{"formula": "YZrAs", "sg": "P4/nmm", "xc": "DFT-HSE06", "volume [Å^3/atom]": 22.2}
{"formula": "V3Ni2", "sg": "I4/mmm", "xc": "r2SCAN+rVV10", "formation energy from the elements [eV per atom]": -0.16}